{"formula": "K2BeZnP2", "sg": "Pmmn", "xc": "a calculation of effective masses (r2SCAN on HSE06's structure, without spin-orbit coupling)", "mean hole mass [mₑ]": 0.37, "density-of-states mass of the electrons [mₑ]": 1.24, "electron mass in the lightest direction [mₑ]": 0.42, "electron mass in the heaviest direction [mₑ]": 0.81, "electrons' distance to the next band at their edge [eV]": 0.06, "density-of-states mass of the holes [mₑ]": 0.93}
{"formula": "barium cadmium phosphide (BaCd2P2)", "sg": "#164", "xc": "r2SCAN+rVV10, averaged at 300 K", "mean hole mass [mₑ]": 0.41}
{"formula": "lanthanum iodide (LaI5)", "sg": "#11", "xc": "r2SCAN+rVV10, averaged at 300 K", "mean hole mass [mₑ]": 0.80}
{"formula": "Br2CsGeI", "sg": "#38", "xc": "r2SCAN+rVV10, averaged at 300 K", "mean hole mass [mₑ]": 0.12}
{"formula": "β-As2Te3", "sg": "R-3m", "xc": "r2SCAN+D4, averaged at 300 K", "mean hole mass [mₑ]": 0.29, "measured": "As2Te3 (monoclinic, P21/c): hole mass = 0.5 m_e (density-of-states)"}
{"formula": "potassium mercury selenide (K2Hg5Se6)", "sg": "#1", "xc": "r2SCAN+rVV10, averaged at 300 K", "mean hole mass [mₑ]": 2.17}
{"formula": "As2SSn", "sg": "#31", "xc": "r2SCAN+rVV10, averaged at 300 K", "mean hole mass [mₑ]": 0.25}
{"formula": "KInTe2", "sg": "I-4m2", "xc": "r2SCAN+rVV10, averaged at 300 K", "mean hole mass [mₑ]": 0.81}
{"formula": "β-B2O3", "sg": "#36", "xc": "r2SCAN, averaged at 300 K", "mean hole mass [mₑ]": 2.96}
{"formula": "potassium copper vanadium selenide (KCu2VSe4)", "sg": "#40", "xc": "r2SCAN, averaged at 300 K", "mean hole mass [mₑ]": 1.161}
{"formula": "alpha-MnS", "sg": "#225", "xc": "r2SCAN, averaged at 300 K", "mean hole mass [mₑ]": 0.44}
{"formula": "As5CdCuSi3", "sg": "#1", "xc": "a calculation of effective masses (r2SCAN on HSE06's structure, without spin-orbit coupling)", "mean hole mass [mₑ]": 0.33, "density-of-states mass of the electrons [mₑ]": 0.37, "electron mass in the lightest direction [mₑ]": 0.13, "electron mass in the heaviest direction [mₑ]": 0.68, "electrons' distance to the next band at their edge [eV]": 1.28, "density-of-states mass of the holes [mₑ]": 0.56}